First-principles data

MgAg₂Cd (Fm3̄m) by RPBE → DOS within ~0.4 eV of EF 0.275 states/eV per atom
GeSc2Se2Te2 (Imm2), (100) surface, 5.6 Å film by DFT (LDA) → E_vac − E_CBM 4.4 eV